Calculated properties

Task: estimate the transition-state theory on HSE06-D3(BJ)//r²SCAN+rVV10 with a CCSD(T) cluster correction result for the etch step (*N)2(*NH)SiH + HF(g) → (*N)2SiHF···*NH2 (HF adding across the Si-N back bond (to *NH)) on β-Si3N4(0001) with 6.0 NH2 and 6.0 NH per nm² (1.50 nm² cell) (remark: r2SCAN+rVV10 missed its lab check on barriers; a higher saddle may lie on the way).
Answer: log10 of the reaction rate per free site in s⁻¹ from the gas phase at 1 Torr and 250 °C -4.4, log10 of the reaction rate per free site in s⁻¹ from the gas phase at 1 Torr and 600 °C -1.6, log₁₀ of the surface reaction rate constant k (s⁻¹) from the adsorbed state at 25 °C -10.8, log₁₀ of the surface reaction rate constant k (s⁻¹) from the adsorbed state at 250 °C -0.9 and log₁₀ of the surface reaction rate constant k (s⁻¹) from the adsorbed state at 600 °C 4.4